DFT results

| compound | space group | case | functional | remark | result |
|---|---|---|---|---|---|
| In2PtAg | P4/mmm | - | r2SCAN+SOC | - | density of states within about 0.2 eV of the Fermi level 0.277 states/eV per atom |
| AlIr₂VY | #119 | - | r²SCAN | - | density of states within about 0.2 eV of the Fermi level 1.091 states/eV per atom |
| TaB | Cmcm | +0.8% biaxial strain in the (001) plane | DFT-LDA | - | density of states within about 0.2 eV of the Fermi level 0.217 states/eV per atom; mean Fermi velocity 6.549 10⁵ m/s; energy relative to the unstrained cell 2.732 meV/atom; mean in-plane stress, positive in tension 4.946 GPa |
| PbSiSn₂ | #187 | - | mBEEF | - | density of states within about 0.2 eV of the Fermi level 0.164 states/eV per atom |
| AlCLa₂Sr | #123 | - | optB86b-vdW | - | density of states within about 0.2 eV of the Fermi level 1.145 states/eV per atom |
| CaPt₂TiZr | #119 | - | SCAN+rVV10 | - | density of states within about 0.2 eV of the Fermi level 0.499 states/eV per atom |
| Al₄Mo₂Y | #139 | - | HSE | - | density of states within about 0.2 eV of the Fermi level 0.345 states/eV per atom |
| Co₄NiRu₃ | #21 | - | GGA-PBEsol | - | density of states within about 0.2 eV of the Fermi level 1.358 states/eV per atom; spin polarisation near the Fermi level -7.17 %; shear modulus (Hill average) 154.3 GPa; Young's modulus (Hill average) 389.5 GPa; largest spin moment on one atom 1.151 μB; Poisson's ratio (Hill average) 0.262 |
| RhPdZnGe | P4mm | - | r2SCAN+D3(BJ)-ATM | - | density of states within about 0.2 eV of the Fermi level 0.480 states/eV per atom; mean Fermi velocity 4.119 10⁵ m/s; Drude plasma energy (mean over directions) 4.632 eV; Drude plasma energy (in the basal plane) 5.083 eV; Drude plasma energy (along c) 3.562 eV; resistivity times mean free path, ρλ (mean over directions) 12.51 10⁻¹⁶ Ω m² |
| CoScSi | #129 | cell parameters taken from LuCoSi | WC | - | density of states within about 0.2 eV of the Fermi level 0.708 states/eV per atom |
| Al₂Fe₃Sn | #123 | - | vdW-DF-cx | doubtful: the cell isn't fully relaxed | density of states within about 0.2 eV of the Fermi level 0.952 states/eV per atom; spin polarisation near the Fermi level -56.58 %; largest spin moment on one atom 0.719 μB |
| NiSi | #59 | - | HSE | - | density of states within about 0.2 eV of the Fermi level 0.148 states/eV per atom |
| Al₆CaPd | #123 | (001) biaxial strain, ε = -0.8% | GGA-PBEsol | - | density of states within about 0.2 eV of the Fermi level 0.298 states/eV per atom; energy relative to the unstrained cell 0.741 meV/atom; mean in-plane stress, positive in tension -0.830 GPa |
| Pd₂Tl₃ | #164 | under biaxial strain of -2.4% in the (101̄0) plane, other dimensions fixed | HSE | - | density of states within about 0.2 eV of the Fermi level 0.227 states/eV per atom; energy relative to the unstrained cell 14.33 meV/atom; mean in-plane stress, positive in tension -4.661 GPa |
| Mo₅V₃ | #229 | - | HSE | - | density of states within about 0.2 eV of the Fermi level 0.426 states/eV per atom |
| CInLuTi₂ | #123 | cell parameters taken from ScTi₂InC | WC | - | density of states within about 0.2 eV of the Fermi level 0.658 states/eV per atom |
| CGe₂Si | #115 | +1.5% uniaxial strain parallel to [110] | TASK | - | density of states within about 0.2 eV of the Fermi level 0.024 states/eV per atom |
| BiTi₂ | #139 | under biaxial strain of +3% in the (100) plane, other dimensions fixed | TPSS | - | density of states within about 0.2 eV of the Fermi level 1.251 states/eV per atom |
| LaPtSn | #187 | under biaxial strain of -3.6% in the (112̄0) plane, other dimensions fixed | rMS-RPBEl | - | density of states within about 0.2 eV of the Fermi level 0.502 states/eV per atom; mean Fermi velocity 4.464 10⁵ m/s; energy relative to the unstrained cell 39.62 meV/atom; mean in-plane stress, positive in tension -7.749 GPa |
| OY₄ | #221 | - | r²SCAN | doubtful | density of states within about 0.2 eV of the Fermi level 1.267 states/eV per atom |
| In₄Sn | #12 | (001) biaxial strain, ε = -0.75% | HSE | - | density of states within about 0.2 eV of the Fermi level 0.418 states/eV per atom; energy relative to the unstrained cell 0.979 meV/atom; mean in-plane stress, positive in tension -0.811 GPa |
| As₃Ga₄N | #25 | - | DFT-LDA | - | density of states within about 0.2 eV of the Fermi level 0.037 states/eV per atom |
| Mo₃Ni | #223 | cell parameters taken from Ta₃Ni | GGA-PBEsol | - | density of states within about 0.2 eV of the Fermi level 1.323 states/eV per atom; largest spin moment on one atom 0.000 μB |
| AlCu₄Zn | #12 | (100) biaxial strain, ε = +0.75% | GGA-PBEsol | - | density of states within about 0.2 eV of the Fermi level 0.273 states/eV per atom; energy relative to the unstrained cell 0.922 meV/atom; mean in-plane stress, positive in tension 1.660 GPa |